Calculated properties

## NaC2O2 in P21/c, calcium substituting for sodium (Ca(Na)), site fraction 1/8
PBEsol results
substitutional energy: -0.88 eV